At the r2SCAN level, Sc2TiIr5B2 (P4/mbm) shows a reflectance (450 nm) of 51 %, a reflectance (550 nm) of 50 %, a reflectance (633 nm) of 51 % and a reflectance (650 nm) of 50 %.

According to r2SCAN, SrYMg4 (F-43m) has a permittivity at 633 nm (ε1) of -7.8 and a permittivity at 633 nm (ε2) of 5.8.

According to r²SCAN shifted to the HSE06 gap, Ba2SmBiO6 (R-3) has a refractive index at 589 nm (across c) of 2.10 and a refractive index at 589 nm (along c) of 2.07.

According to r2SCAN, AgBiGe2O6 (C2/c) has a field gradient Vzz (Ge) of -7.07 ×10²¹ V/m², a field gradient's asymmetry (Ge) of 0.09, a quadrupole coupling size (Ge) of 33.5 MHz and a highest NQR line (Ge) of 5.58 MHz.

According to r2SCAN, SrLaCu3 (Cmcm) has a plasma frequency of 3.70 eV, a rms Fermi velocity of 4.28 ×10⁵ m/s, a resistivity times mean free path of 17.3 ×10⁻¹⁶ Ω m², a lowest plasma frequency of 3.34 eV, a highest plasma frequency of 4.28 eV and a resistivity times mean free path along best axis of 13.4 ×10⁻¹⁶ Ω m².

According to r2SCAN, Zr5Pb3Sb (P6_3/mcm) has a nearest neighbours (Zr–Sb) of 2.90 Å, a nearest neighbours (Zr–Pb) of 2.98 Å and a nearest neighbours (Zr–Zr) of 3.03 Å.

According to r²SCAN+rVV10, C28H28CdCl2N8 (P-1) has an elastic constant (C24) of 0.7 GPa, an elastic constant (C25) of -1.0 GPa, an elastic constant (C26) of -0.2 GPa, an elastic constant (C34) of -3.3 GPa, an elastic constant (C35) of -1.5 GPa and an elastic constant (C36) of -2.4 GPa.

At the r2SCAN level, YSc2MgIn4 (R-3m) shows an interband ε2 (3 eV) of 13 and an interband ε2 (5 eV) of 7.1.

At the r2SCAN level, Ta2Nb3Mo3 (Immm) shows an energy of formation of -0.1 eV per atom.

According to r2SCAN, Ni2SeS (Cmm2) has a nearest neighbours (Ni–S) of 2.17 Å and a nearest neighbours (Ni–Se) of 2.33 Å.

At the r2SCAN level, Ca5Si3F (I4/mcm) shows a states at the Fermi level per eV per atom of its element (Ca 3d) of 0.23, a states at the Fermi level per eV per atom of its element (Si 3p) of 0.61 and a states at the Fermi level per eV per atom of its element (F 2p) of 0.006.

At the r2SCAN level, Sc6As3TeSe2 (C2/m) shows a resistivity times mean free path along worst axis of 26.8 ×10⁻¹⁶ Ω m².

At the r²SCAN+rVV10 shifted to the HSE06 gap level, Cs4Rb2BiAs (P-6m2) shows a refractive index at long wavelengths of 2.72, an electronic permittivity of 7.40, a refractive index at 589 nm of 1.93, a birefringence at long wavelengths of 0.105, a birefringence at 589 nm of 0.646 and an onset of direct absorption at 1 per μm of 0.75 eV.

According to r2SCAN, La6Pd2Ga (Immm) has a resistivity times mean free path along worst axis of 29.7 ×10⁻¹⁶ Ω m².

At the r²SCAN+rVV10 level, RbCuUSe4 (P21/m) shows a states at Fermi level with spin-orbit coupling of 0.21 per eV per atom.

At the r2SCAN level, Li5OsO6 (C2/m) shows an electron mass (at 3° from [10−1]) of 1.9 m_e, an electron mass (at 3° from [101]) of 5.1 m_e and an electron mass (along b) of 7.7 m_e.